DFT results

Within DFT-r2SCAN, Ta2NiMo6 (C2/m, monoclinic) is found to have a mean distance between the nickel site and the 8 closest atoms of 2.732 angstrom.